Computed values

| Formula | Symmetry | Case | Method | Remark | Surface energy [J/m2] |
|---|---|---|---|---|---|
| Y₃IrO₆ (213̄1) | R3̄, No. 148 | - | DFT (r2SCAN) | may be polar | 1.4 |
| Ba₂CuO₂Cl (101̄4) | R3̄m, No. 166 | - | DFT (r2SCAN) | - | 0.4 |
| Ca5Nb4O15 | P-3m1 | (10-13) surface | r²SCAN+rVV10 | - | 0.9 |
| Fe₃Pd₁₃ (100) | Amm2, No. 38 | - | DFT (r2SCAN) | - | 1.8 |
| TiTc₂Sb (110) | Fm3̄m, No. 225 | - | DFT-PBEsol | - | 2.2 |
| osmium(IV) sulfide (OsS₂) | Pnnm, No. 58 | (101) facet | DFT (r2SCAN) | - | 1.3 |
| Li₄MgHg (011̄2) | P3̄m1, No. 164 | - | DFT (r2SCAN) | - | 0.7 |
| Ba₄HgSn₁₁O₁₆ (101̄) | Pm, No. 6 | - | DFT (r2SCAN) | - | 0.4 |